First-principles data

antiparallel bilayer of WSe2 in AbA CbC stacking, sites labeled bottom to top, uppercase for anions and lowercase for cations by optB86b-vdW (remark: not checked against measurements) => VBM relative to the vacuum level above -5.247 eV, E_CBM w.r.t. the vacuum above the top surface -3.801 eV
YAgPb in P-62m, r²SCAN geometry by LAK + Boltzmann transport with a constant mean free path (remark: the same calculation in r2SCAN missed its lab check; so anisotropic that a polycrystal's value can lie far from the mean) => normal Hall coefficient at 295 K (low field along a, negative for n-type conduction) -53.1 ×10⁻¹⁰ m³/C, ordinary part of the weak-field Hall coefficient at 295 K for H//c (RH < 0 if electron-like) 114 ×10⁻¹⁰ m³/C, low-field ordinary Hall constant at 295 K, averaged over field directions (positive if hole-like) 2.63 ×10⁻¹⁰ m³/C
clean Cu(111), ordered monolayer of the phosphonic acid C18H39O3P (R-PO(OH)2 → RPO3* + H2, R = octadecyl), molecular coverage 4.55 nm⁻², 1 per periodic cell by rev-vdW-DF2 (remark: this kind of calculation missed its lab check; such changes were mostly too negative) => work function change upon coating -1.16 eV
SiHI2* on Si-terminated CoSi2(111) precovered with 16.1 Si*/nm², supercell area of 1.12 nm² by RPBE//rev-vdW-DF2 (remark: the same calculation in rev-vdW-DF2 missed its lab check on clean surfaces; an adsorbed state may be short-lived) => adsorption energy relative to that on the clean surface (positive = destabilized) 0.22 eV
free-standing Hf0.5Zr0.5O2 slab (parent phase: polar orthorhombic Pca21, orientation: (010), cation layers: 6), P along c, Hf and Zr ordered on alternate planes, F substituted for 2 O per 27 Å² on each face, 2 F per O removed by one-shot HSE06 on r²SCAN+rVV10 orbitals and geometries (remark: this method missed its lab check; it may have no barrier to the lower form; only metastable; the k-mesh can miss a band edge) => bulk-referenced ionization potential (average of the two surfaces) 8.52 eV
gas-phase reaction ZnH(NiPr2) → ZnH(NHiPr) + propene by ωB97M-V//PBE0-D3(BJ) (remark: not checked against measurements) => enthalpy of reaction at 298 K 73.1 kJ mol⁻¹, Gibbs free energy change of the reaction at 298 K and 1 bar 16 kJ mol⁻¹, Gibbs free energy change of the reaction at 500 K and 1 bar -24 kJ mol⁻¹, Gibbs free energy change of the reaction at 700 K and 1 bar -64 kJ mol⁻¹
gas-phase ion-pair formation e⁻ + SiMe(NEt2) → SiMe⁻ + NEt2⁺ (rearranged) + e⁻ by CCSD(T)//ωB97X-D3(BJ) (remark: not checked against measurements) => thermodynamic threshold energy at 0 K 8.32 eV
gas-phase reaction Ti(OMe)4(C2H4) → Ti(OMe)4 + C2H4 by ωB97M-V//PBE0-D3(BJ) (remark: not checked against measurements; a ligand is only loosely held) => bond dissociation enthalpy at 298 K 9.3 kJ mol⁻¹, Gibbs free energy change of the reaction at 298 K and 1 bar -23 kJ mol⁻¹, Gibbs free energy change of the reaction at 500 K and 1 bar -49 kJ mol⁻¹, Gibbs free energy change of the reaction at 700 K and 1 bar -75 kJ mol⁻¹
diamond cubic silicon in Fd-3m, Ge interstitial, charge +1, spin 1/2, about C3v symmetry, nucleus: Si with 4 Si at 2.35 to 2.38 Å, 5.09 Å from the atom with the most spin by DFT-HSE06 (remark: this charge is never the stable one; probably depends on the cell's size; rough, as it's sensitive to the k-mesh; the isotropic part lacks core polarization) => ²⁹Si isotropic hf coupling (Axx + Ayy + Azz)/3 -24.9 MHz, b(²⁹Si) (A∥ = a + 2b) -3.43 MHz
reaction 3 IrCl(CO)3(g) + 13/2 SiH3N(CH3)2(g) → Ir3Si5(s) + 13/2 CH3NCH2(g) + 3/2 SiCl2(g) + 9 CO(g) + 13 H2(g) by rev-vdW-DF2 (remark: this method missed its lab check, putting depositions too far uphill) => E_elec(products) − E_elec(reactants) 9.35 eV, free energy of reaction, ΔGr, at 200 °C and a partial pressure of 1 bar for each gas -5.01 eV, free energy of reaction, ΔGr, at 300 °C and a partial pressure of 1 bar for each gas -7.58 eV, free energy of reaction, ΔGr, at 400 °C and a partial pressure of 1 bar for each gas -10.15 eV
Ge⁻ formation from gaseous Ge(CF3) by electron attachment with loss of neutral CF3 by PBE0-D3(BJ)//ωB97X-D3(BJ) (remark: not checked against measurements) => thermodynamic threshold energy at 0 K 1.16 eV
InGaZnO4 (amorphous, low density, 5.24 g/cm³), Zn atom (bonded to 4 O at 1.87 to 2.23 Å), melt-quench model no. 7, without defects by r²SCAN with semicore states (remark: such values missed their lab check; a learned potential made the glass) => ⁶⁷Zn quadrupolar coupling constant C_Q -32.5 MHz